DFT results

With PBEsol, we obtain for the band of the Si-O stretch of OH bonded to Si (mixed with the bend of OH bonded to Si; motion of the slab's own bonds; the higher in wavenumber of 2 such; 2 modes per cell) at the reacting site after the step O-SiMe3* + AlMe2(OiPr) → O-AlMe(OiPr)* + SiMe4 (earlier: SiMe3(NMe2) binds at O-H and loses NMe2 as HNMe2) on hydroxylated α-cristobalite SiO2(101) (single silanols, 4.9 OH/nm²) (1.6 nm² cell) (remark: not checked against measurements; the product may have lower forms; rough, from few k-points) an infrared intensity (per cell, summed over both in-plane directions) of 130 km/mol.